With PBEsol+DMFT, we obtain for GeMnSi (Fmm2) a largest lasting moment of a d shell in the paramagnet of 0.977 μB, a largest instantaneous moment of a d shell of 2.043 μB and a mass enhancement of the quasiparticles of 3.059.

With PBEsol+DMFT, we obtain for C6Cr23 (Fm-3m) a largest lasting moment of a d shell in the paramagnet of 0.462 μB and a largest instantaneous moment of a d shell of 2.077 μB.